Compound  Case  Method  Remark  Alloy formation energy referenced to the corresponding ZrSnS4 and TiSnS4 sheets [meV/atom]
ZrTiSn2S8  freestanding sheet  r2SCAN+rVV10  doubtful: it includes the strain energy of another functional's geometry  3.779